PBEsol predicts that Si: silicon with 1 B and 2 O added, and 2 Si removed, in charge state −1, structure c14b47 has an energy relative to the starting structure of -0.39 eV.